F6 Mg1 Ni1 Rb1 (Imma) was studied in DFT-r2SCAN, where its net spin moment equals 0.0 μB/atom. Ge1 Nd1 Si1 (Imma) (-1.5% biaxial strain parallel to (001)) was studied in DFT-r2SCAN, where its net spin moment equals 1.1 μB/atom. Within DFT-r2SCAN, F6 Mn3 O6 Pd4 (I-43m) is found to have a net spin moment of 0.2 μB/atom. Pd1 Pt2 Ti1 (P4mm) was studied in DFT-PBEsol (remark: doubtful), where its net spin moment equals 0.0 μB/atom. Cu2MnGaSe4 (I-4) (-1% uniaxial strain along [001]) was studied in DFT-PBEsol, where its net spin moment equals 0.5 μB/atom. Within DFT-PBE, Co6 Ge1 Si2 (P-62m) is found to have a net spin moment of 0.6 μB/atom. Within DFT (LDA), Pd2Ni3 (Immm) (spins alternating (110) planes) is found to have a net spin moment of 0.0 μB/atom. Within DFT-PBE, Fe1 La2 O6 Ti1 (R-3) (+2% biaxial strain parallel to (0001)) is found to have a net spin moment of 0.4 μB/atom. Within HSEsol, an atomically thin sheet of Fe1 Mn1 S1 Se1 (-2.4% in-plane uniaxial strain perpendicular to the shortest lattice vector) (remark: doubtful) is found to have a net spin moment of 0.2 μB/atom. C1 Fe1 Sn1 Ti2 (P4/mmm) was studied in DFT-PBE (remark: not the ground state; doubtful), where its net spin moment equals 0.4 μB/atom. Co3O4 (Fd-3m) was studied in PW91, where its net spin moment equals 0.0 μB/atom. Within DFT-PBE, Mn3B3C (P63/mmc) is found to have a net spin moment of 0.7 μB/atom.